Calculated properties

crystal	case	method	remark	forward barrier [eV]	reverse barrier [eV]	reaction energy (final less initial state) [eV]
V_O near the Al$_{2}$O$_{3}$/Si(001) interface	2.8 Å into the amorphous Al2O3 from interface 1, the upper (001) face of Si against Al2O3, total charge 0, reaction: the O vacancy + H2 → 2 H on its cations	r2SCAN	one path at one site in one model; not checked against measurements	0.70	1.88	-1.17